Calculated properties

## silver cadmium indium selenide (AgCd$_2$InSe$_4$) in I$\bar{4}$2m
DFT-HSE06 results
net magnetization: 0.0 Bohr magnetons per atom

## lanthanum tungsten oxide (La$_5$W$_2$O$_{12}$) in C2/m
DFT-r2SCAN results
remark: the magnetic order is undecided
net magnetization: 0.0 Bohr magnetons per atom

## cadmium zinc telluride (Cd$_2$ZnTe$_3$) in Cc
DFT-HSE06 results
net magnetization: 0.0 Bohr magnetons per atom

## Sr-Pd-Zn compound Sr$_4$Pd$_5$Zn$_3$ in P$\bar{6}$m2
DFT-r2SCAN results
net magnetization: 0.0 Bohr magnetons per atom

## ordered CdSe$_{0.2}$S$_{0.8}$ in R3m
DFT-r2SCAN results
net magnetization: 0.0 Bohr magnetons per atom

## praseodymium platinum antimonide (Pr$_3$Pt$_3$Sb$_4$) in I$\bar{4}$3d
DFT-r2SCAN results
remark: 4f moments left out
net magnetization: 0.0 Bohr magnetons per atom

## ordered Ca$_4$Zr$_{0.125}$Ti$_{0.875}$N$_4$ in P1
r2SCANh results
net magnetization: 0.0 Bohr magnetons per atom

## Ca2In2O5 in Ima2
DFT-r2SCAN results
net magnetization: 0.0 Bohr magnetons per atom

## carbon dioxide in R$\bar{3}$c
DFT-r2SCAN results
net magnetization: 0.0 Bohr magnetons per atom

## Lu$_8$CoGe$_3$O$_{20}$ in P1
HSEsol results
net magnetization: 0.0 Bohr magnetons per atom

## lanthanum copper iodide (LaCuI) in P$\bar{3}$m1
r2SCAN+rVV10 results
net magnetization: 0.0 Bohr magnetons per atom

## CuGeAsS in R3m
r2SCAN+rVV10 results
net magnetization: 0.0 Bohr magnetons per atom

## Zr$_6$C$_3$O$_2$ in C2/m
DFT-r2SCAN results
net magnetization: 0.0 Bohr magnetons per atom

## titanium copper antimonide (Ti$_2$CuSb$_3$) in P$\bar{4}$m2
DFT-PBEsol results
net magnetization: 0.0 Bohr magnetons per atom

## rhombohedral elemental bismuth
DFT-r2SCAN results
net magnetization: 0.0 Bohr magnetons per atom

## CdZn23Ga24O24N24 in Cm
DFT-r2SCAN results
net magnetization: 0.0 Bohr magnetons per atom